Simulation summary

Compound, System, Method, Remark, Mean absolute ¹⁷O NQCC (C_Q) over all O nuclei [MHz], ⟨abs(C_Q)⟩ of ¹⁷O over the 53 sites with 3 metal–O bonds each [MHz], ⟨abs(C_Q)⟩ of ¹⁷O over the 42 sites with 4 metal–O bonds each [MHz]
InGaZnO4 in a low-density amorphous state at 5.53 g/cm³, "96 O atoms, quenched structure 7, no defects", HSE06 on r2SCAN geometries, such values missed their lab check; a learned potential made the glass, 3.99, 5.03, 2.64